DFT results

When Pd₃Zr₃Ti₂HfMg₃ (Cmm2) is calculated with r2SCAN meta-GGA, the mean distance from Ti to its 13 nearest neighbours is 2.986 Å.